Crystal & Symmetry & Case & Functional & Outward displacement of the outermost F atoms relative to the slab centre [Å] \\
\hline
(001)-oriented Ta$_2$AgF$_{12}$ surface & #2 & F-terminated, with F and TaF beneath & r2SCAN+rVV10 & 0.01 \\